DFT results

Ga$_{4}$PAsBiSb in #6 was studied in r2SCAN, where its density equals 5.753 g/cm³, its mean distance to the nearest neighbour equals 2.484 Å, its lattice constant a equals 7.224 Å, its lattice constant b equals 4.179 Å, its lattice constant c equals 13.90 Å and its β of the conventional cell equals 100.1 °.
Sr$_{2}$InBi$_{5}$ intermetallic in #139 was studied in PBEsol, where its density equals 9.071 g/cm³, its mean distance to the nearest neighbour equals 3.506 Å, its lattice constant a equals 7.028 Å, its lattice constant c equals 9.896 Å and its mean distance from the Sr site to its 12 nearest neighbours equals 3.509 Å.
Within r2SCAN, Li$_{7}$Al$_{3}$ intermetallic in #12 is found to have a density of 1.341 g/cm³, a mean distance to the nearest neighbour of 2.675 Å, a lattice constant a of 12.93 Å, a lattice constant b of 4.584 Å, a lattice constant c of 5.542 Å and a β of the conventional cell of 102.4 °.
Within PBEsol, Mg$_{3}$ZnSTe$_{3}$ in #160 is found to have a density of 3.953 g/cm³, a mean distance to the nearest neighbour of 2.526 Å, a lattice constant a of 8.737 Å, a lattice constant c of 10.54 Å and a mean distance from the Mg site to its 4 nearest neighbours of 2.698 Å.
Within r2SCAN, the magnesium telluride MgTe$_{2}$ in #166 is found to have a density of 4.697 g/cm³, a mean distance to the nearest neighbour of 2.840 Å, a lattice constant a of 4.531 Å, a lattice constant c of 16.67 Å and a mean distance from the Te site to its first shell of neighbours of 2.779 Å.
Within PBEsol, the iron indium fluoride FeInF$_{6}$ in #166 (remark: not the ground state; doubtful) is found to have a density of 5.352 g/cm³ and a lattice constant c of 6.999 Å.
the cobalt platinum bromide CoPtBr$_{6}$ in #12 (magnetic moments reversed on every other (010) plane) was studied in r2SCAN+rVV10, where its density equals 5.435 g/cm³ and its mean distance to the nearest neighbour equals 2.493 Å.
Within PBEsol, NaCl-type PuSb ((001) in-plane biaxial strain of +1.5%) is found to have a density of 10.22 g/cm³, a mean distance to the nearest neighbour of 3.065 Å, a shortest distance from Sb to its first shell of neighbours of 3.065 Å, a longest distance from Sb to its first shell of neighbours of 3.113 Å and a strain normal to the (001) plane of -0.076 %. Measurements on unstrained PuSb (fcc, Fm-3m) find a density of 9.86 g/cm³.
Within r2SCAN+rVV10, the tin scandium telluride Sn$_{2}$Sc$_{2}$Te$_{5}$ in #164 is found to have a density of 5.707 g/cm³, a mean distance to the nearest neighbour of 3.001 Å, a lattice constant a of 4.288 Å, a lattice constant c of 17.64 Å and a mean distance from the Sc site to its 6 nearest neighbours of 2.979 Å.
Within r2SCAN, the vanadium tungsten aluminum carbide VW$_{2}$AlC$_{2}$ in #194 is found to have a density of 11.01 g/cm³, a mean distance to the nearest neighbour of 2.217 Å, a lattice constant a of 2.960 Å, a lattice constant c of 18.67 Å and a mean distance from the V site to its 6 nearest neighbours of 2.097 Å.
Within r2SCAN, Cd$_{5}$Hg$_{3}$Se$_{6}$Te$_{2}$ in #160 is found to have a density of 6.415 g/cm³, a mean distance to the nearest neighbour of 2.690 Å, a lattice constant a of 4.428 Å, a lattice constant c of 86.58 Å and a mean distance from the Hg site to its 4 nearest neighbours of 2.705 Å.
Within r2SCAN, Hf3Au in P4/mmm is found to have a density of 14.77 g/cm³, a lattice constant a of 3.185 Å and a mean distance from the Hf site to its 12 nearest neighbours of 3.101 Å.